First-principles data

| Formula | Symmetry | Case | Theory | Remark | Result |
|---|---|---|---|---|---|
| GaAl3PAs3 | Cm | - | PBE+D3(BJ) | doubtful: it includes the strain energy of another functional's geometry | formation enthalpy -0.41 eV/atom |
| Cd3SSe2 | Cm, No. 8 | P at the S position (PS) (site 1 of 2), on 1 of 6 sublattice sites | r2SCAN | - | lattice parameter a 15.82 Å; cell parameter along the b axis 4.284 Å; lattice parameter c 10.18 Å; ⟨d⟩ from the doped site to its 4 NNs 2.512 Å; ΔV_atom/V_atom 0.021 % |
| FeHfSe (110) surface | F-43m, No. 216 | 8.1 Å thin film | PBE | doubtful | work function φ 3.59 eV |
| CrTiSb2 (11-20) surface | P-3m1, No. 164 | 8.1 Å thin film | PBE | - | work function φ 4.28 eV |
| LuGa3 | Pm-3m | (111) surface, 12.0 Å film | r2SCAN | doubtful | work function φ 4.13 eV |
| ZrMoIr2Si2 | Pmn21 | (100) surface, 7.6 Å film | PBEsol | - | calculated energy band gap 0.00 eV |
| MgZnGe4O10 | Amm2 | - | PBE | - | transverse elastic wave velocity in the polycrystal 3.638 km s⁻¹; Debye temperature from elastic constants 543.6 K |
| Mg2GeSiN4 | Pc, No. 7 | - | GLLB-SC | - | calculated energy band gap 5.39 eV |